First-principles data

## TeSe (P212121)
DFT-PBEsol results
a-axis length: 6.303 Å
length of lattice vector b: 6.568 Å
lattice constant c: 11.01 Å
crystallographic density D_x: 6.021 g/cm^3
average distance from each atom to its closest neighbor: 2.651 Å
minimum distance between any two atoms: 2.553 Å

## Mo2 Se7 Ta2 Te1 (Pm, no. 6)
r²SCAN+D3(BJ) results
a-axis length: 5.908 Å
length of lattice vector b: 3.407 Å
lattice constant c: 13.07 Å

## Al6 Co2 Ni3 Ru1 (Pmm2, no. 25), Mn on the Ni site (next to 8 Al, 5 Ni and 1 Ru), on 1 of 6 sublattice sites
DFT-r2SCAN results
a-axis length: 2.968 Å
length of lattice vector b: 5.779 Å
lattice constant c: 8.486 Å
average bond length at the dopant site (14 nearest neighbors): 2.700 Å
change in average atomic volume: 1.556 %

## In2 N1 Ni6 (P4/mmm, no. 123)
DFT-r2SCAN results
a-axis length: 3.778 Å
lattice constant c: 7.534 Å

## ThCr2Si2-type LaCo2Si2 (I4/mmm), Ni substituting for Co, 1 in 10
DFT-r2SCAN results
a-axis length: 4.046 Å
lattice constant c: 9.909 Å
average bond length at the dopant site (4 nearest neighbors): 2.315 Å
change in average atomic volume: 1.378 %

## Mg1 S4 Sc1 Ti1 (Imma, no. 74), Hf on the Ti site, on 1 of 4 sublattice sites
DFT-r2SCAN results
a-axis length: 7.403 Å
length of lattice vector b: 7.522 Å
lattice constant c: 10.57 Å
average bond length at the dopant site (6 nearest neighbors): 2.550 Å
change in average atomic volume: 1.151 %

## Ti3Sn (Pm-3m), Na substituting for Sn, 1 in 8
DFT-r2SCAN results
a-axis length: 4.159 Å
average bond length at the dopant site (12 nearest neighbors): 2.998 Å
change in average atomic volume: 0.307 %

## Au1 Cl1 Rb2 (R-3m, no. 166)
DFT-r2SCAN results
a-axis length: 4.757 Å
lattice constant c: 23.90 Å

## Co2 Cu1 Ru2 (Cm, no. 8)
DFT-PBEsol results
a-axis length: 4.463 Å
length of lattice vector b: 2.578 Å
lattice constant c: 10.45 Å
crystallographic density D_x: 10.71 g/cm^3
average distance from each atom to its closest neighbor: 2.509 Å
average nearest-neighbor distance around Cu (CN = 12): 2.579 Å

## barium aluminum tantalate (Fm-3m, no. 225)
DFT-r2SCAN results
a-axis length: 7.974 Å

## I6 K2 Na1 Y1 (R3, no. 146), Br on the I site (site 2 of 2), on 1 of 18 sublattice sites
DFT-HSE06 results
a-axis length: 8.446 Å
lattice constant c: 21.37 Å
average bond length at the dopant site (4 nearest neighbors): 3.178 Å
change in average atomic volume: -1.139 %

## sodium peroxide (P63/mmc, no. 194), N on the O site, on 1 of 16 sublattice sites
DFT-r2SCAN results
a-axis length: 3.695 Å
lattice constant c: 8.354 Å
mean shortest interatomic distance from the doping site: 1.420 Å
change in average atomic volume: 1.232 %